Task: estimate the HSE06 hybrid DFT result for B₄SbAs₃ (space group P4̄3m).
Answer: calculated Eg 1.70 eV